Calculated properties

Y2RuAuGa4 (Amm2); r²SCAN; mean Bader basin volume (Y): 15.4 Å³; mean Bader basin volume (Ru): 22.3 Å³; mean Bader basin volume (Au): 24.5 Å³; mean Bader basin volume (Ga): 17.9 Å³
C10H6Cd2Cl4CuN4O4 (C2/c); r²SCAN+rVV10; mean Bader basin volume (Cl): 31.4 Å³
Rb2Pd2NpTe4 (C2/m); r²SCAN+rVV10; mean Bader basin volume (Rb): 28.7 Å³; mean Bader basin volume (Pd): 21.5 Å³; mean Bader basin volume (Np): 22.0 Å³; mean Bader basin volume (Te): 40.0 Å³
Y3Co13B2 (P6/mmm); r²SCAN; mean Bader basin volume (Y): 14.0 Å³; mean Bader basin volume (Co): 13.2 Å³; mean Bader basin volume (B): 8.4 Å³
rhombohedral Bi3Ag4GeTe8 (R-3m); r²SCAN+rVV10; mean Bader basin volume (Ag): 20.6 Å³; mean Bader basin volume (Bi): 26.3 Å³; mean Bader basin volume (Ge): 20.9 Å³; mean Bader basin volume (Te): 33.2 Å³
Zr2GaBi3 (P-4m2); r²SCAN; mean Bader basin volume (Zr): 16.6 Å³; mean Bader basin volume (Ga): 20.6 Å³; mean Bader basin volume (Bi): 31.0 Å³
orthorhombic In4Ni2Y (Pnma); r²SCAN; mean Bader basin volume (Y): 16.4 Å³; mean Bader basin volume (Ni): 16.9 Å³; mean Bader basin volume (In): 21.7 Å³
TaMo2Te6 (C2/m); r²SCAN+rVV10; mean Bader basin volume (Ta): 15.5 Å³; mean Bader basin volume (Mo): 15.9 Å³; mean Bader basin volume (Te): 31.8 Å³
ScZr6Co2 (Immm); r²SCAN; mean Bader basin volume (Sc): 14.8 Å³; mean Bader basin volume (Zr): 21.3 Å³; mean Bader basin volume (Co): 20.2 Å³
trigonal PaTlRbBr6 (P-31c); r²SCAN+rVV10; mean Bader basin volume (Rb): 29.6 Å³; mean Bader basin volume (Tl): 34.0 Å³; mean Bader basin volume (Pa): 20.8 Å³; mean Bader basin volume (Br): 42.4 Å³
tetragonal AuPd3Sr2Sb4 (P-4m2); r²SCAN; mean Bader basin volume (Sr): 19.8 Å³; mean Bader basin volume (Pd): 22.8 Å³; mean Bader basin volume (Au): 25.3 Å³; mean Bader basin volume (Sb): 26.6 Å³
monoclinic In4K3Br8 (C2/m); r²SCAN+rVV10; mean Bader basin volume (K): 22.0 Å³; mean Bader basin volume (In): 29.3 Å³; mean Bader basin volume (Br): 41.9 Å³
Y3Zn2Ga9 (Immm); r²SCAN; mean Bader basin volume (Y): 16.4 Å³; mean Bader basin volume (Zn): 16.4 Å³; mean Bader basin volume (Ga): 19.5 Å³
orthorhombic Rh4Ba2Ge5 (Cmcm); r²SCAN; mean Bader basin volume (Ba): 25.2 Å³; mean Bader basin volume (Rh): 19.8 Å³; mean Bader basin volume (Ge): 18.7 Å³
monoclinic CrNaCs2O4 (P21); r²SCAN+U; mean Bader basin volume (Cs): 33.5 Å³; mean Bader basin volume (Na): 8.5 Å³; mean Bader basin volume (Cr): 7.6 Å³; mean Bader basin volume (O): 17.6 Å³
cubic YCa3As3 (P213); r²SCAN; mean Bader basin volume (Ca): 14.3 Å³; mean Bader basin volume (Y): 17.0 Å³; mean Bader basin volume (As): 38.2 Å³